DFT results

rutile SnO2 [P4_2/mnm], niobium–vacancy complex (Nb_Sn–V_Sn), charge -2, spin 1/2, about C1 symmetry, nucleus: Sn with 6 O at 2.06 to 2.07 Å, 3.56 Å from the atom with the most spin | PBEsol on HSE06 geometries (remark: the isotropic part lacks core polarization) | a_iso(¹¹⁹Sn) 35.4 MHz | axial component b of the tin-119 hyperfine tensor (A∥ = A_iso + 2b) -0.94 MHz